Simulation summary

* GaBAsSb (#156): r2SCAN energy of formation 0.15 eV/atom
* AlScGaN3 (#107): PET-OMat-S (machine-learned potential) elastic constant C44 179.4 GPa
* BAlPSb (Pmm2): PBE energy of formation 0.10 eV/atom
* MnPtTe2 (Pmma), +2% uniaxial strain along [100]: PBEsol lattice constant a 5.626 Å, lattice constant b 4.111 Å, lattice constant c 7.201 Å, density 10.07 g/cm³, mean distance to the nearest neighbour 2.752 Å, shortest distance from Mn to its first shell of neighbours 2.736 Å
* In8Te2Se3S3 (Pm): PET-MAD-S 1.6+D3(BJ) (machine-learned potential) bulk modulus 27 GPa
* Na2CuBr3 (P-3m1): PBE+D3(BJ) (remark: without LO-TO splitting) top optical phonon 234 cm-1
* cubic Na3SbSe4 (I-43m): PBE (remark: doubtful) static permittivity 15.1
* Al3P2As (#156): LDA bulk modulus 84 GPa
* ordered Hf0.5Zr0.5N (#187), under uniaxial strain of +1.6% in the [1-100] direction, other dimensions fixed: PBEsol density of states within about 0.2 eV of the Fermi level 0.256 states/eV per atom, energy relative to the unstrained cell 4.611 meV/atom, uniaxial stress, positive in tension 8.110 GPa
* SnSi5C6 (#156): HSE06 computed smallest direct gap 3.368 eV
* L12 Cu3Au: PBEsol density of states within about 0.2 eV of the Fermi level 0.256 states/eV per atom, shear modulus (Hill average) 55.81 GPa, Young's modulus (Hill average) 150.8 GPa, elastic constant C11 212.6 GPa, elastic constant C12 147.3 GPa, elastic constant C44 79.94 GPa; vs measured: C11 = 187 GPa (L1_2, single crystal, 298 K), C12 = 138.3 GPa (fcc, single crystal, ordered), C44 = 66.3 GPa (single crystal); Cu3Au (fcc, Fm-3m): Young's modulus = 114.74 GPa (polycrystal)
* NbTaLi2O6 (#5), under uniaxial strain of +1.5% in the [010] direction, other dimensions fixed: WC energy relative to the unstrained cell 1.734 meV/atom, uniaxial stress, positive in tension 3.132 GPa